Calculated properties

compound & space group & system & method & remark & result \\
\hline
C28H16Cu2FeN12 & P-1, no. 2 & P_N, site 2i at 0.12 0.09 0.86, in equilibrium with the phases into which the crystal would decompose & r2SCAN+rVV10 with HSE06 band edges & - & formation energy with Fermi level at valence band top (charge 0) 2.31 eV \\
Ca2Ta2O7 & C2/m, no. 12 & La_Ca, in the growth that favours it most & r2SCAN with HSE06 band edges & - & formation energy with Fermi level at valence band top (charge +1) -3.95 eV; formation energy with Fermi level at valence band top (charge 0) 1.10 eV; formation energy with Fermi level at valence band top (charge -1) 6.88 eV \\
ekanite (Ca2ThSi8O20) & - & Al_Si, in the growth that favours it most & r2SCAN with HSE06 band edges & - & formation energy with Fermi level at valence band top (charge +1) 2.40 eV; formation energy with Fermi level at valence band top (charge 0) 2.14 eV; formation energy with Fermi level at valence band top (charge -1) 3.74 eV \\
Cd4TeSeS2 & I-42m, no. 121 & V_S, in the growth that favours it most & r2SCAN+rVV10 with HSE06 band edges & further charges may be stable & formation energy with Fermi level at valence band top (charge +2) -0.60 eV; formation energy with Fermi level at valence band top (charge +1) 0.80 eV; formation energy with Fermi level at valence band top (charge 0) 1.41 eV \\